{"compound": "hexagonal intermetallic Nb2Mn3Pd", "space_group": "#194", "method": "PET-OMat-S (machine-learned potential)", "stiffness matrix element C44 [GPa]": 66.36, "VRH Poisson's ratio": 0.338, "longitudinal wave speed cL in a polycrystal [km s⁻¹]": 5.510, "speed of sound (shear waves, polycrystal) [km s⁻¹]": 2.726, "elastic Debye temperature θD [K]": 378.6}
{"compound": "orthorhombic intermetallic Fe2Pd3", "space_group": "#63", "system": "up-up-down-down antiferromagnetic order", "method": "LDA", "average DOS within approximately ±0.4 eV of the Fermi level [states/eV per atom]": 1.141, "highest spin moment of any atom [Bohr magnetons]": 2.771, "ΔE vs. the FM-start solution [meV per Fe atom]": 97.72}